Relaxed structures from a DFT study of a C vacancy near the interface of SiO2 on 4H-SiC(1-100)

They can include metastable forms and reference structures, such as a clean host or a free molecule. Learned potentials proposed many of the starting structures, and made any amorphous part.

A periodic cell (C79H4O69Si112), relaxed in HSE06:
264
Lattice="12.3112 0 0 0 10.0772 0 -0.1149 0.7693 25.09" pbc="T T T"
C 10.749 6.954 0.127
Si 4.496 5.245 0.216
C 1.494 7.144 0.245
C 4.605 7.155 0.211
H 3.02 9.989 0.187
Si 10.739 5.092 0.275
Si 7.552 5.166 0.283
Si 1.463 5.254 0.318
O 7.473 6.858 0.688
Si 9.146 7.775 0.817
Si 3 2.748 1.133
C 6.025 4.544 1.097
C 9.12 4.562 1.105
Si 12.211 7.702 1.081
Si 12.269 2.629 1.151
Si 6.057 2.66 1.176
Si 9.149 2.694 1.203
C 12.273 4.516 1.167
C 3.005 4.642 1.206
Si 3.026 7.731 1.164
Si 6.055 7.71 1.231
C 3.016 9.598 1.213
C 6.163 9.589 1.178
C 9.148 9.65 1.154
C 12.192 9.595 1.177
Si 1.455 0.157 2.041
Si 4.561 0.165 2.046
C 1.495 2.055 2.031
C 4.518 2.064 2.029
Si 7.654 0.168 2.098
Si 10.679 0.161 2.075
C 7.608 2.069 2.068
C 10.706 2.068 2.05
C 9.157 7.134 2.801
Si 6.059 5.196 2.926
Si 9.151 5.245 2.886
Si 12.241 5.189 2.93
C 3.011 7.114 2.944
C 12.231 7.086 2.88
Si 3.003 5.226 2.966
C 6.055 7.095 2.968
Si 1.472 2.687 3.813
Si 4.531 2.683 3.817
Si 7.625 2.697 3.827
Si 10.703 2.695 3.816
C 1.466 4.578 3.84
C 4.538 4.572 3.829
C 7.62 4.589 3.795
C 10.685 4.584 3.796
Si 1.449 7.726 3.804
Si 4.534 7.736 3.85
Si 7.654 7.722 3.785
Si 10.679 7.719 3.758
C 1.457 9.614 3.819
C 4.554 9.622 3.826
C 7.637 9.611 3.849
C 10.697 9.611 3.834
Si 3 0.168 4.703
Si 6.095 0.171 4.712
Si 9.174 0.17 4.727
Si 12.235 0.169 4.71
C 2.999 2.062 4.705
C 6.083 2.067 4.691
C 9.17 2.068 4.71
C 12.239 2.068 4.699
Si 1.464 5.211 5.612
Si 4.547 5.21 5.601
Si 7.633 5.217 5.58
Si 10.7 5.217 5.575
C 1.465 7.105 5.595
C 4.548 7.105 5.613
C 7.645 7.108 5.575
C 10.702 7.108 5.563
Si 3.002 2.691 6.473
Si 6.094 2.692 6.457
Si 9.179 2.695 6.484
Si 12.237 2.695 6.473
C 3.01 4.581 6.499
C 6.091 4.581 6.462
C 9.175 4.584 6.474
C 12.227 4.585 6.488
Si 3.008 7.727 6.493
Si 6.107 7.731 6.471
Si 9.179 7.732 6.475
Si 12.232 7.729 6.479
C 3.007 9.617 6.481
C 6.101 9.619 6.481
C 9.184 9.621 6.498
C 12.242 9.618 6.487
C 4.555 2.066 7.32
C 7.635 2.069 7.346
Si 4.555 10.247 7.35
C 1.456 2.067 7.353
C 10.718 2.077 7.391
Si 1.466 10.25 7.37
Si 7.644 10.252 7.367
Si 10.719 10.255 7.391
Si 6.097 5.215 8.229
C 6.122 7.107 8.243
Si 3.019 5.212 8.283
Si 9.183 5.219 8.253
Si 12.228 5.216 8.27
C 3.026 7.106 8.277
C 9.185 7.112 8.259
C 12.238 7.109 8.273
Si 1.454 2.687 9.121
Si 4.565 2.695 9.071
Si 7.639 2.699 9.112
C 1.455 4.578 9.144
C 7.631 4.587 9.088
Si 1.478 7.733 9.147
Si 4.598 7.722 9.141
C 4.57 9.606 9.116
C 7.657 9.624 9.14
Si 10.726 2.704 9.179
C 4.581 4.586 9.161
C 10.701 4.596 9.204
Si 7.653 7.739 9.151
Si 10.703 7.739 9.179
C 1.47 9.62 9.15
C 10.733 9.628 9.173
C 3.022 2.038 9.9
C 6.085 2.062 9.945
C 9.171 2.07 10.011
Si 3.032 10.218 9.999
Si 6.105 10.255 9.984
Si 9.195 10.265 10.042
C -0.041 2.089 10.108
Si -0.047 10.262 10.086
Si 7.63 5.228 10.833
Si 1.455 5.227 10.91
C 1.492 7.118 10.924
C 4.652 7.108 10.932
C 7.663 7.127 10.942
Si 4.629 5.215 10.971
Si 10.697 5.25 11.009
C 10.688 7.144 10.992
Si 3.013 2.692 11.596
Si 6.05 2.674 11.693
C 3.011 4.581 11.727
Si 9.192 2.679 11.778
C 6.19 4.547 11.845
C 9.104 4.557 11.765
Si 3.089 7.689 11.762
Si -0.051 7.755 11.805
Si 6.164 7.803 11.849
C 3.056 9.561 11.781
C 6.123 9.675 11.753
C 9.205 9.691 11.835
Si -0.031 2.743 11.926
C 12.242 4.64 11.926
Si 9.154 7.815 11.883
C -0.031 9.619 11.888
C 4.498 2.088 12.562
C 7.586 2.124 12.615
Si 4.575 10.277 12.632
C 1.603 2.044 12.656
C 10.715 2.079 12.711
Si 1.563 10.214 12.695
Si 7.632 10.338 12.656
Si 10.749 10.284 12.793
O 8.689 4.946 13.116
O 3.254 6.92 13.218
O 12.219 7.095 13.305
Si 2.971 5.328 13.43
Si 7.152 4.446 13.502
O 6.39 7.536 13.489
O 8.96 7.585 13.523
Si 0.066 5.502 13.612
H 10.64 2.474 13.732
O 2.124 2.521 13.933
O 7.306 2.835 13.855
H 4.614 9.832 14.039
Si 3.766 2.779 14.098
O 1.55 5.237 14.178
O 1.765 9.713 14.228
O 7.602 9.764 14.181
O 4 4.405 14.291
Si 7.664 8.144 14.366
O 10.831 9.812 14.366
O 11.391 5.104 14.827
O 6.676 5.125 14.852
O 4.257 2.092 15.45
Si 1.816 9.004 15.679
O 2.847 7.744 15.781
Si 11.247 9.429 15.889
O 7.71 7.946 15.982
O 0.289 8.53 15.962
Si 11.383 4.712 16.395
Si 6.173 5.174 16.381
O 11.062 3.13 16.491
O 5.157 6.434 16.451
O 11.614 0.663 16.735
O 10.043 8.716 16.669
Si 4.073 7.549 16.838
O 2.344 10.094 16.772
Si 4.255 2.849 16.879
O 2.993 3.847 17.012
O 5.535 3.805 16.954
O 0.512 4.956 17.136
O 4.705 9.054 17.062
O 10.194 5.481 17.151
O 7.499 5.278 17.251
Si 8.592 8.417 17.31
Si 11.751 2.051 17.473
Si 3.671 10.162 17.714
O 0.973 2.467 17.763
Si 1.609 3.956 17.813
O 4.239 1.592 17.902
Si 8.848 5.563 18.043
O 8.01 9.711 18.153
O 3.414 7.131 18.262
O 8.715 7.168 18.367
O 11.057 2.07 18.926
O 8.923 4.424 19.212
O 3.338 9.612 19.203
O 1.993 4.39 19.32
Si 3.518 8.044 19.596
Si 8.158 10.266 19.712
O 8.048 1.858 19.958
O 9.637 9.72 20.094
O 4.993 7.812 20.201
O 11.981 8.262 20.269
Si 8.709 3.353 20.439
Si 11.416 2.202 20.503
O 2.308 7.627 20.554
O 7.056 9.452 20.623
Si 1.357 4.383 20.804
O 0.351 3.135 20.88
Si 10.98 9.389 20.918
O 0.536 5.775 20.972
Si 0.797 7.369 21.048
O 11.756 0.727 21.06
O 10.099 2.894 21.129
Si 6.241 8.139 21.17
O 7.186 6.827 21.31
O 8.046 4.344 21.595
O 2.525 4.166 21.935
Si 8.001 5.828 22.302
O 10.569 8.843 22.356
O 0.714 7.822 22.592
O 5.578 8.312 22.635
O 9.402 6.591 22.672
O 2.974 8.939 23.158
Si 2.757 4.491 23.503
Si 9.872 7.961 23.481
Si 1.443 8.758 23.668
Si 4.503 8.9 23.67
O 0.749 10.247 23.701
O 7.586 0.978 23.831
O 4.09 5.414 23.789
O 7.296 5.701 23.779
O 4.936 10.476 23.774
O 10.477 0.89 23.904
O 1.454 5.375 23.913
H 10.709 5.191 24.058
O 8.639 8.74 24.17
Si 11.969 1.019 24.566
Si 6.143 1.102 24.575
Si 9.025 1.198 24.58
O 2.862 3.242 24.573
O -0.081 2.63 24.766
O 5.893 2.7 24.793
O 9.043 2.829 24.796

A periodic cell (C79H4O69Si112, charge -1, net moment 1 μB), relaxed in HSE06:
264
Lattice="12.3112 0 0 0 10.0772 0 -0.1149 0.7693 25.09" pbc="T T T"
C 10.653 7.001 0.115
Si 10.689 5.12 0.236
Si 4.479 5.261 0.222
C 4.58 7.166 0.213
H 3.006 9.995 0.197
Si 7.521 5.201 0.266
Si 1.435 5.274 0.315
C 1.456 7.158 0.251
O 7.441 6.882 0.527
Si 9.134 2.607 1.111
Si 12.246 2.642 1.143
Si 2.982 2.759 1.14
C 9.093 4.53 1.067
C 12.233 4.54 1.147
C 6.004 4.558 1.109
Si 12.151 7.748 1.1
Si 6.027 2.679 1.189
C 2.982 4.653 1.206
Si 3.004 7.739 1.161
Si 6.09 7.709 1.173
C 3 9.606 1.223
C 6.133 9.6 1.164
C 9.124 9.628 1.166
C 12.205 9.628 1.168
Si 9.455 7.826 1.299
Si 1.444 0.173 2.038
Si 4.552 0.166 2.045
C 1.477 2.073 2.036
C 4.493 2.07 2.049
C 10.695 2.066 2.041
Si 10.67 0.147 2.051
Si 7.629 0.162 2.069
C 7.587 2.061 2.052
Si 6.051 5.197 2.918
Si 9.135 5.169 2.882
Si 12.227 5.187 2.92
C 3.005 7.115 2.944
C 6.065 7.097 2.94
C 12.234 7.077 2.892
Si 2.99 5.229 2.964
C 9.144 7.051 2.95
Si 1.462 2.688 3.813
Si 4.517 2.682 3.821
Si 7.612 2.678 3.809
Si 10.694 2.679 3.798
C 1.453 4.576 3.839
C 4.527 4.575 3.832
C 7.602 4.565 3.798
C 10.68 4.565 3.799
Si 1.447 7.725 3.801
Si 4.537 7.735 3.828
Si 7.621 7.712 3.813
Si 10.701 7.725 3.772
C 1.449 9.615 3.822
C 4.545 9.619 3.829
C 7.627 9.602 3.842
C 10.69 9.613 3.837
Si 2.993 0.165 4.701
Si 6.087 0.165 4.705
Si 9.167 0.163 4.717
Si 12.225 0.167 4.708
C 2.988 2.06 4.714
C 6.073 2.058 4.692
C 9.158 2.06 4.705
C 12.231 2.064 4.701
Si 1.456 5.211 5.606
Si 4.54 5.209 5.596
Si 7.625 5.207 5.575
Si 10.695 5.215 5.57
C 1.463 7.105 5.601
C 4.548 7.104 5.606
C 7.633 7.099 5.595
C 10.711 7.104 5.588
Si 2.994 2.689 6.472
Si 6.088 2.686 6.451
Si 9.172 2.689 6.473
Si 12.23 2.691 6.467
C 3.003 4.58 6.501
C 6.083 4.576 6.463
C 9.169 4.579 6.474
C 12.223 4.581 6.49
Si 3.007 7.726 6.487
Si 6.099 7.728 6.476
Si 9.178 7.727 6.475
Si 12.233 7.727 6.487
C 3.002 9.614 6.484
C 6.095 9.615 6.483
C 9.176 9.616 6.497
C 12.239 9.615 6.492
C 4.549 2.064 7.322
C 7.629 2.064 7.346
Si 4.551 10.244 7.346
C 1.449 2.065 7.357
C 10.711 2.073 7.391
Si 1.462 10.247 7.367
Si 7.639 10.247 7.362
Si 10.713 10.251 7.384
Si 6.092 5.212 8.226
Si 9.179 5.216 8.248
Si 3.016 5.211 8.279
Si 12.225 5.214 8.267
C 3.026 7.105 8.279
C 6.116 7.103 8.251
C 9.182 7.109 8.266
C 12.24 7.107 8.284
Si 1.45 2.686 9.118
Si 4.561 2.693 9.068
Si 7.636 2.696 9.106
C 1.452 4.577 9.146
C 7.627 4.585 9.089
Si 1.478 7.732 9.148
Si 4.594 7.721 9.143
C 4.567 9.605 9.118
C 7.654 9.622 9.142
Si 10.722 2.701 9.173
C 4.577 4.584 9.163
C 10.697 4.594 9.204
Si 7.649 7.737 9.152
Si 10.7 7.737 9.179
C 1.468 9.618 9.153
C 10.729 9.626 9.174
C 3.019 2.037 9.901
C 6.082 2.061 9.945
C 9.168 2.068 10.011
Si 3.03 10.217 9.996
Si 6.102 10.254 9.983
Si 9.192 10.262 10.039
C -0.045 2.087 10.109
Si 12.261 10.26 10.081
Si 7.629 5.228 10.831
Si 1.453 5.227 10.908
C 1.493 7.117 10.929
C 4.651 7.108 10.939
C 7.661 7.126 10.949
Si 4.627 5.215 10.969
Si 10.695 5.248 11.005
C 10.686 7.143 10.996
Si 3.011 2.693 11.594
Si 6.049 2.675 11.689
C 3.009 4.581 11.728
Si 9.191 2.678 11.774
C 6.189 4.547 11.846
C 9.103 4.556 11.764
Si 3.087 7.69 11.764
Si -0.052 7.754 11.805
C 3.055 9.562 11.781
C 6.121 9.675 11.755
C 9.204 9.691 11.836
Si -0.034 2.743 11.923
C 12.24 4.64 11.927
Si 6.164 7.803 11.855
Si 9.153 7.814 11.886
C -0.033 9.619 11.887
C 4.498 2.089 12.561
C 7.585 2.125 12.613
Si 4.573 10.278 12.63
C 1.602 2.045 12.656
C 10.713 2.079 12.711
Si 1.561 10.216 12.688
Si 7.631 10.34 12.653
Si 10.748 10.283 12.791
O 8.689 4.947 13.115
O 3.251 6.922 13.222
O 12.22 7.095 13.307
Si 2.969 5.329 13.428
Si 7.153 4.447 13.499
O 6.393 7.545 13.5
O 8.961 7.59 13.531
Si 0.065 5.502 13.61
H 10.637 2.474 13.732
O 2.127 2.518 13.935
O 7.307 2.836 13.855
H 4.61 9.837 14.039
Si 3.768 2.782 14.095
O 1.549 5.236 14.178
O 1.764 9.716 14.221
O 7.604 9.775 14.183
O 4.001 4.408 14.288
Si 7.669 8.155 14.375
O 10.834 9.814 14.366
O 11.394 5.105 14.829
O 6.684 5.126 14.852
O 4.27 2.105 15.448
Si 1.824 9.016 15.673
O 2.859 7.761 15.779
Si 11.257 9.437 15.889
O 7.723 7.972 15.995
O 0.299 8.539 15.963
Si 11.385 4.721 16.399
Si 6.182 5.191 16.38
O 5.174 6.459 16.434
O 11.062 3.141 16.501
O 11.627 0.678 16.723
O 10.061 8.722 16.674
Si 4.091 7.571 16.832
O 2.351 10.119 16.752
Si 4.257 2.867 16.875
O 5.533 3.828 16.957
O 2.99 3.859 16.994
O 0.514 4.967 17.139
O 10.196 5.496 17.146
O 4.712 9.082 17.053
O 7.505 5.296 17.252
Si 8.611 8.436 17.326
Si 11.755 2.059 17.479
Si 3.67 10.182 17.706
O 0.977 2.48 17.764
Si 1.615 3.968 17.815
O 4.238 1.612 17.899
Si 8.855 5.575 18.05
O 8.058 9.734 18.178
O 3.447 7.145 18.255
O 8.726 7.18 18.373
O 11.061 2.064 18.928
O 8.936 4.431 19.207
O 3.314 9.626 19.183
O 2.02 4.402 19.314
Si 3.528 8.064 19.59
Si 8.196 10.284 19.749
O 8.085 1.879 19.983
O 5.002 7.879 20.195
O 12.055 8.296 20.218
O 9.662 9.716 20.151
Si 11.435 2.209 20.506
Si 8.735 3.385 20.464
O 2.337 7.603 20.539
O 7.073 9.475 20.627
Si 1.372 4.398 20.8
O 0.377 3.142 20.851
O 0.537 5.782 20.939
Si 11.042 9.383 20.925
Si 0.823 7.374 21.038
O 11.789 0.739 21.054
O 10.134 2.927 21.131
Si 6.237 8.183 21.189
O 7.12 6.827 21.301
O 8.092 4.405 21.598
O 2.526 4.184 21.938
Si 7.936 5.873 22.337
O 10.757 8.728 22.337
O 0.768 7.796 22.581
O 5.581 8.38 22.648
O 9.224 6.767 22.796
O 2.966 8.915 23.14
Si 2.743 4.504 23.515
Si 9.8 8.162 23.488
Si 1.439 8.761 23.672
Si 4.478 8.925 23.685
O 0.784 10.263 23.701
O 7.43 1.12 23.777
O 4.074 5.425 23.795
O 7.205 5.631 23.774
O 8.726 9.292 23.792
O 4.826 10.515 23.808
O 10.54 0.886 23.866
O 1.436 5.384 23.912
H 10.7 5.257 24.001
Si 8.956 0.869 24.427
Si 11.984 1.045 24.552
Si 6.053 1.164 24.572
O 2.841 3.252 24.58
O 9.045 2.619 24.789
O -0.059 2.658 24.758
O 5.761 2.752 24.808

A periodic cell (C79H4O69Si112, charge -2), relaxed in HSE06:
264
Lattice="12.3112 0 0 0 10.0772 0 -0.1149 0.7693 25.09" pbc="T T T"
C 10.649 6.989 0.08
Si 10.679 5.127 0.231
Si 4.47 5.266 0.23
C 4.557 7.169 0.22
H 3.01 9.996 0.205
Si 7.505 5.201 0.26
Si 1.42 5.296 0.324
C 1.436 7.172 0.27
O 7.358 6.853 0.459
Si 9.137 2.607 1.106
Si 12.241 2.648 1.146
Si 2.978 2.765 1.149
C 5.993 4.548 1.111
C 9.082 4.53 1.064
Si 6.023 2.674 1.192
C 12.227 4.544 1.15
C 2.974 4.658 1.209
Si 2.986 7.741 1.166
Si 6.089 7.697 1.157
Si 12.087 7.783 1.155
C 3.006 9.608 1.231
C 6.131 9.594 1.164
C 9.12 9.648 1.151
C 12.238 9.663 1.165
Si 9.666 7.902 1.411
Si 10.678 0.121 2.045
Si 1.453 0.184 2.039
Si 4.557 0.161 2.045
C 1.479 2.082 2.043
C 7.584 2.057 2.05
C 10.696 2.066 2.04
Si 7.636 0.156 2.057
C 4.49 2.067 2.055
Si 6.052 5.194 2.914
Si 9.131 5.169 2.875
Si 12.232 5.186 2.925
C 6.065 7.093 2.935
C 12.275 7.056 2.923
Si 2.99 5.231 2.967
C 9.123 7.028 2.965
C 3.012 7.116 2.951
Si 10.709 7.747 3.696
Si 1.466 2.688 3.816
Si 4.519 2.681 3.822
Si 7.613 2.674 3.804
Si 10.696 2.679 3.789
C 1.46 4.57 3.848
C 4.528 4.573 3.835
C 7.599 4.556 3.799
C 10.68 4.563 3.799
Si 1.457 7.721 3.81
Si 4.544 7.733 3.823
Si 7.625 7.704 3.803
C 1.456 9.616 3.828
C 4.551 9.617 3.833
C 7.633 9.598 3.839
C 10.699 9.631 3.85
Si 2.998 0.163 4.701
Si 6.094 0.161 4.7
Si 9.175 0.163 4.712
Si 12.228 0.171 4.708
C 2.993 2.057 4.72
C 6.075 2.054 4.694
C 9.159 2.061 4.705
C 12.236 2.067 4.704
Si 1.459 5.213 5.606
Si 4.544 5.209 5.594
Si 7.629 5.207 5.568
Si 10.698 5.228 5.559
C 1.473 7.106 5.614
C 4.553 7.104 5.609
C 7.634 7.098 5.596
C 10.718 7.112 5.577
Si 6.093 2.685 6.447
Si 2.998 2.688 6.471
Si 9.176 2.692 6.465
Si 12.233 2.694 6.462
C 3.008 4.58 6.505
C 6.087 4.575 6.465
C 9.173 4.581 6.473
C 12.224 4.583 6.491
Si 3.013 7.726 6.489
Si 6.106 7.727 6.473
Si 9.19 7.725 6.46
Si 12.231 7.726 6.478
C 3.009 9.614 6.49
C 6.1 9.614 6.485
C 9.179 9.616 6.498
C 12.246 9.616 6.497
C 4.554 2.063 7.326
C 7.634 2.064 7.347
Si 4.556 10.244 7.343
C 1.452 2.065 7.359
C 10.714 2.074 7.39
Si 1.466 10.246 7.365
Si 7.644 10.245 7.357
Si 10.717 10.251 7.377
Si 6.097 5.212 8.222
Si 9.183 5.218 8.241
Si 3.02 5.211 8.277
Si 12.228 5.216 8.262
C 3.033 7.105 8.286
C 6.12 7.103 8.255
C 9.185 7.111 8.264
C 12.244 7.108 8.287
Si 1.453 2.686 9.114
Si 4.566 2.693 9.066
Si 7.64 2.696 9.102
C 1.455 4.577 9.148
C 7.632 4.585 9.09
Si 1.481 7.732 9.146
Si 4.599 7.721 9.143
Si 7.655 7.737 9.147
C 4.572 9.605 9.121
C 7.658 9.622 9.144
Si 10.724 2.702 9.168
C 4.582 4.584 9.166
C 10.7 4.594 9.204
Si 10.704 7.737 9.173
C 1.473 9.619 9.156
C 10.732 9.627 9.174
C 3.023 2.037 9.903
C 6.086 2.061 9.947
C 9.171 2.068 10.011
Si 3.034 10.217 9.994
Si 6.107 10.254 9.981
Si 9.196 10.262 10.035
C -0.042 2.088 10.109
Si 12.264 10.26 10.077
Si 7.633 5.228 10.828
Si 1.457 5.228 10.905
C 1.497 7.118 10.932
C 4.655 7.109 10.943
Si 4.631 5.215 10.967
Si 10.698 5.249 11.001
C 7.665 7.127 10.95
C 10.69 7.144 10.997
Si 3.015 2.693 11.592
Si 6.054 2.675 11.688
C 3.012 4.581 11.729
Si 9.194 2.679 11.771
C 6.193 4.547 11.848
C 9.106 4.557 11.765
Si 3.091 7.689 11.764
Si -0.049 7.753 11.803
C 3.059 9.562 11.783
C 6.125 9.675 11.757
C 9.207 9.691 11.837
Si -0.031 2.743 11.918
C 12.243 4.64 11.926
Si 6.169 7.803 11.854
Si 9.157 7.814 11.884
C -0.031 9.618 11.888
C 4.501 2.09 12.563
C 7.588 2.126 12.615
Si 4.576 10.279 12.63
C 1.605 2.046 12.654
C 10.716 2.079 12.71
Si 1.564 10.216 12.684
Si 7.635 10.34 12.652
Si 10.751 10.284 12.788
O 8.693 4.947 13.118
O 3.254 6.923 13.225
O 12.222 7.094 13.308
Si 2.971 5.33 13.426
Si 7.156 4.446 13.497
O 6.397 7.546 13.502
O 8.966 7.591 13.532
Si 0.068 5.5 13.607
H 10.641 2.475 13.731
O 2.127 2.517 13.935
O 7.312 2.837 13.857
H 4.614 9.84 14.04
Si 3.769 2.783 14.094
O 1.552 5.237 14.178
O 1.762 9.719 14.22
O 7.609 9.776 14.184
O 4 4.409 14.292
Si 7.673 8.156 14.374
O 10.835 9.816 14.367
O 11.399 5.102 14.829
O 6.682 5.124 14.851
O 4.264 2.107 15.451
Si 1.823 9.018 15.67
O 2.858 7.763 15.777
Si 11.257 9.438 15.889
O 7.726 7.969 15.994
O 0.299 8.538 15.963
Si 11.386 4.717 16.398
Si 6.179 5.191 16.378
O 5.171 6.46 16.434
O 11.065 3.137 16.5
O 11.629 0.676 16.724
O 10.061 8.722 16.675
O 2.349 10.121 16.749
Si 4.087 7.572 16.834
Si 4.252 2.869 16.877
O 5.529 3.829 16.957
O 2.987 3.862 17.005
O 0.511 4.965 17.145
O 10.191 5.491 17.138
O 4.709 9.083 17.055
O 7.501 5.296 17.251
Si 8.611 8.432 17.328
Si 11.756 2.056 17.484
Si 3.664 10.182 17.708
O 0.978 2.479 17.765
Si 1.612 3.969 17.827
O 4.234 1.612 17.901
Si 8.854 5.567 18.049
O 8.053 9.725 18.178
O 3.437 7.146 18.252
O 8.73 7.173 18.371
O 11.061 2.063 18.929
O 8.936 4.415 19.194
O 3.302 9.625 19.181
O 2.013 4.401 19.325
Si 3.518 8.062 19.593
Si 8.191 10.272 19.756
O 8.076 1.869 19.977
O 9.662 9.712 20.143
O 4.997 7.881 20.182
O 12.057 8.298 20.216
Si 11.428 2.204 20.512
Si 8.724 3.377 20.462
O 2.33 7.596 20.538
O 7.068 9.46 20.626
O 0.367 3.143 20.85
Si 1.362 4.401 20.815
O 0.526 5.785 20.941
Si 11.035 9.375 20.935
O 11.781 0.734 21.053
O 10.124 2.921 21.127
Si 0.816 7.378 21.051
Si 6.223 8.172 21.196
O 7.088 6.807 21.299
O 8.074 4.398 21.578
O 2.513 4.188 21.949
Si 7.918 5.862 22.34
O 10.746 8.703 22.329
O 0.765 7.802 22.587
O 5.553 8.374 22.643
O 9.195 6.77 22.777
O 2.951 8.919 23.143
Si 2.732 4.514 23.531
Si 9.779 8.159 23.498
Si 1.425 8.765 23.696
Si 4.46 8.922 23.696
O 8.722 9.32 23.74
O 0.781 10.274 23.69
O 7.421 1.136 23.773
O 4.067 5.43 23.798
O 7.197 5.588 23.768
O 4.823 10.51 23.806
O 10.547 0.895 23.866
O 1.429 5.398 23.919
H 10.69 5.232 24.009
Si 8.954 0.868 24.419
Si 11.991 1.06 24.556
Si 6.05 1.16 24.575
O 2.834 3.258 24.587
O 9.042 2.628 24.778
O -0.057 2.678 24.753
O 5.743 2.747 24.813
